Calculated properties

Crystal & Space group & Method & Calculated band gap [eV] \\
\hline
Rb2LiLaBr6 & Fm-3m & HSE06 & 5.33 \\